Formula, Space group, Theory, Atomic volume [A^3/atom]
orthorhombic ordered Mg0.2Zn0.8O, "Imm2, orthorhombic", PBE, 12.3
rhombohedral Mn3MoGe4, "R3, rhombohedral", PBEsol, 13.6